Computed values

Formula, Case, Method, Remark, "Core-level C 1s binding-energy shift (relative to C bonded to 2 H and 2 C in gaseous butanal, a mean over 2 such atoms) [eV]", "Initial-state part of the C 1s shift (relative to C bonded to 2 H and 2 C in gaseous butanal, a mean over 2 such atoms) [eV]", "Final-state (screening) part of the C 1s shift (relative to C bonded to 2 H and 2 C in gaseous butanal, a mean over 2 such atoms) [eV]"
"HfO2 (amorphous, 6.7 surface OH per nm²)", "C atom (bonded to 2 H and 2 C; one of 2 alike) of intact adsorbed butanal, coverage 0.84 per nm²", r2SCAN ΔSCF on r2SCAN+rVV10 geometries, "not checked against measurements; one small patch, and a learned potential made the glass; a bond of the surface opens", -1.59, -0.48, -1.11